Crystal; Space group; Functional; κ-weighted median phonon MFP (HSE06, BTE, 300 K) [nm]; 4-phonon scattering normalised by total scattering for heat-transporting modes at room temperature (phonon Boltzmann equation, HSE06 hybrid DFT) [%]
LaGdO2; #166; DFT-HSE06; 79.1; 20.5